DFT results

surface reaction MoO₃_ads → MoO₂_ads + O_ads on single-crystal Mo(111) by optB88-vdW//rev-vdW-DF2 (remark: the same calculation in rev-vdW-DF2 missed its lab check) -> activation barrier from the adsorbed reactant 0.78 eV, energy of the transition state relative to the gas-phase reactant -7.00 eV